| Formula | Space group | Theory | Remark | Alloy formation enthalpy from the P63mc parent compounds CdSe and ZnSe [meV per atom] |
|---|---|---|---|---|
| Zn5CdSe6 | P31m | LDA (VWN) | doubtful: it includes the strain energy of another functional's geometry | 4.332 |